NbZrRuN<sub>2</sub> (space group R3m), -2% uniaxial strain along [0001] by AM05 → average DOS within approximately ±0.2 eV of the Fermi level 0.600 states/eV per atom
Al<sub>3</sub>NiLa<sub>3</sub>Ge<sub>2</sub> (space group P-62m) by DFT-r2SCAN → average DOS within approximately ±0.2 eV of the Fermi level 0.542 states/eV per atom